monoclinic Cu2P2S7 [C2/m] | PBEsol | mean density of states in a window of roughly ±0.4 eV centred on E_F: 0.500 states/eV per atom